| crystal | space group | method | energy of formation [eV/atom] |
|---|---|---|---|
| WHfC | P3m1 | r²SCAN | -0.51 |